Simulation summary

Compound & Space group & System & Theory & Remark & Result \\
\hline
reaction Al(Me-amd)Cl2* → Al(Me-amd)Cl* + Cl* on Al-terminated Ni2Al3(10-11) & - & Me-amd: N,N'-dimethylacetamidinate & rev-vdW-DF2 & this method puts whole depositions too far uphill & energy change of the surface reaction, each species adsorbed on its own -0.36 eV \\
Si3Ge (P-4m2) with Tl on 12.5% of the Ge sites (1.5×10²¹ cm⁻³) & - & ordered alloy, periodic array of neutral dopants, at the undoped r2SCAN lattice, no spin-orbit coupling & r2SCAN meta-GGA & the same calculation in HSE06 missed its lab check & calculated doped-minus-undoped band gap difference using the host-like band edges -0.280 eV \\
otherwise clean Si0.5Ge0.5(001)-2×1, strained to the lattice of Si (−2.0%) & - & reaction PH* → P* + H* (decomposition of an adsorbed fragment; the group's H moves to a surface Si atom that is two bonds from its site) bridging the two atoms of one dimer (Si and Si), 2.36 nm² cell & r2SCAN+rVV10 & not checked against measurements; one random arrangement of the alloy & Δ$_r$E 0.03 eV \\
MgO (magnesium oxide) & - & Ga$_{Mg}$-V$_{Mg}$ pair, charge 0, spin 1/2, about Cs symmetry, nucleus: O with 6 Mg at 2.08 to 2.14 Å, 2.94 Å from the atom with the most spin, mean of 2 alike & HSE06 hybrid DFT & HSE06, which gave the structure, may spread the hole too far & p-projected spin magnetization within the atom's PAW sphere 0.024 electrons \\
N$_3$Nb$_4$ & I4/mmm, tetragonal & Cl$_{i}$ defect, lowest-energy site, Cl coordinated by 6 Nb and 12 N & r2SCAN meta-GGA & rough, from a coarse k-mesh & relaxation volume 13.9 Å³ \\
the aqueous cleavage of the Si-O bond of Si(OSiH3)2F-OSiH3 (a cluster model of SiO2) by water (helped by H3PO4) & - & 3 further explicit waters, etchant at 1 mol/L, associative path & LC-ωPBE-D3(BJ)/SMD//B3LYP-D4 & this method missed its lab check & free energy of intermediate 2 (an adduct) with respect to the isolated reactants at 25 °C 49.8 kJ/mol \\
W diffusion along the Σ11 (113)[1-10] symmetric tilt grain boundary in fcc Rh & - & - & RPBE & the same calculation in r2SCAN missed its lab check & segregation energy from the Rh lattice interior, most stable bulk site as reference (negative = stable segregation) 0.00 eV \\
zinc-blende GaP & F-43m & vanadium (V, which isn't a vacancy) on Ga's site, net spin 2 μB at charge 0 and 3 μB at charge -1 & HISS & such values missed their lab check & full width at half maximum of the emission band at 0 K for electron capture at charge 0 0.16 eV; luminescence band width at 0 K for capture of a hole by the defect with charge -1 0.17 eV \\